At the HSE06 level, an O vacancy near the interface of orthorhombic HfO2(100) on amorphous SiO2 (5.0 Å into the amorphous SiO2 from interface 1, total charge 0, reaction: Si-Si + H2O → Si-OH + H-Si) (remark: one path at one site in one model; may include a change elsewhere in the stack; the products have a lower arrangement; not checked against measurements) shows a reverse barrier of 2.41 eV.
According to rev-vdW-DF2//r2SCAN+rVV10, the etch step *AlF + HCl(g) → *AlF-Cl + H (on 1 N), where Cl is shared with Al (HCl splitting its H-Cl bond) on AlN(0001), with three F for every four top Al atoms (at a site with one Al that starts bonded to F at 1.67, N at 1.91, N at 1.93 and N at 1.93 Å, 1.00 nm² cell) (remark: not checked against measurements; a higher saddle may lie on the way; a lower path may exist; the molecule first splits at other atoms; the polar slab has an unscreened field; the product isn't quite the equation's; the saddle covers only a later part of the step; the saddle covers only part of the step) has a reverse barrier (from an intermediate) of 1.01 eV.
According to HISS, V_O defect in the interface region of Al2O3 on In0.5Ga0.5As(110) (0.3 Å into the amorphous Al2O3 from interface 1, the upper (110) face of In0.5Ga0.5As against Al2O3, total charge +1, reaction: H in the O vacancy → the vacancy + H on a nearby anion) (remark: one path at one site in one model; may include a change elsewhere in the stack; the climb out of an intermediate well exceeds this barrier; more than one step, with one saddle converged; the products have a lower arrangement; not checked against measurements) has a reverse barrier of 0.14 eV.
According to HISS, a near-interface Si dangling bond with three O back-bonds at SiO2/Si-strained Si0.5Ge0.5(001) (3.6 Å into the amorphous SiO2 from interface 2, total charge 0, reaction: Si-H + HCl → Si-Cl + H2) (remark: one path at one site in one model; the products have a lower arrangement; not checked against measurements) has a reverse barrier of 2.24 eV and a reaction energy (final less initial state) of -0.39 eV.